Computed values

At the r²SCAN molecular dynamics level, a recoil event initiated on the oxygen sublattice of IGZO (layered, Ga/Zn-ordered structure, axes b < a < c, bonded to 1 Ga and 3 In, 182-atom cell at 0 K, kicked about 3° off [100], 62° from pointing at a bonded neighbour, on a line that passes 0.9 Å from the In atom 3.9 Å ahead, one trajectory after a recoil of 14.3 eV) shows a final PKA displacement of 3.6 Å.